Simulation summary

| compound | symmetry | system | functional | remark | result |
|---|---|---|---|---|---|
| LuNi₄Al | F4̄3m | - | HSE12s | - | compression modulus 153 GPa |
| Y₂RuP | Amm2 | - | HSE06 | - | volume per atom 20.7 Å³ per atom |
| CdZn4O5 | R3m | +1% biaxial strain in the (0001) plane | HSE06 | - | (0001) out-of-plane strain -0.813 % |
| Mg₂La₃Sn | Cmmm | - | SG4 | - | formation enthalpy -0.37 eV/atom |
| TaWGeSi₃ | P4mm | - | PET-MAD-S 1.6 (machine-learned potential) | - | isotropic shear modulus μ (Hill approximation) 156.1 GPa; Hill-averaged Young's modulus 361.3 GPa; single-crystal elastic constant C11 311.5 GPa; single-crystal elastic constant C12 105.1 GPa; single-crystal elastic constant C13 80.01 GPa; single-crystal elastic constant C33 436.9 GPa |
| SrIn₂O₄ | Pnma | -3% isotropic strain within the (010) plane | PET-MAD-S 1.6+D3(BJ) (machine-learned potential) | - | elastic strain energy 19.78 meV per atom; average in-plane stress (σxx + σyy)/2 (tensile > 0) -8.065 GPa |
| RbBe4As3 | P4/mmm | on the lattice of KBe4As3 | r2SCAN | - | computed minimum direct energy gap 1.151 eV |
| CuAuSn | R3̄m | - | GAM | - | computed band gap Eg 0.00 eV |
| HfTi₂AlB | P4/mmm | keeping the HfTi₂InB lattice | r2SCAN | without LO-TO splitting | highest optical phonon frequency at Γ 673 cm^-1 |
| Y₆Ge₃Se₂S | C2/m | +1.5% isotropic strain within the (001) plane | OFR2 | - | volume per atom 24.2 Å³ per atom |
| Cd₂HgZnTe₂SeS | Pmm2 | - | PBEsol | - | polycrystalline transverse sound velocity 1.631 km s⁻¹; θD^el 178.5 K |
| Ti2WIn | P4/mmm | - | optB88-vdW | - | density of electronic states g(E) within roughly 0.2 eV on either side of the Fermi level 0.696 states/eV per atom; average vF 3.197 10⁵ m/s |